Calculations on a 5-atom Mo cluster on TiN(111), with a full layer of O in the places of the next N (lowest form found, unreacted with the surface) with r2SCAN+rVV10 (remark: this method missed its lab check; an idealized termination) yield a binding energy per atom against isolated adatoms (positive if bound) of 0.81 eV, an energy to detach one atom as an isolated adatom of 1.34 eV, an energy per atom relative to the bulk metal of 2.53 eV, a binding energy per atom against free atoms (positive if bound) of 3.46 eV and an energy to split into adsorbed clusters of 3 and 2 atoms of 2.53 eV.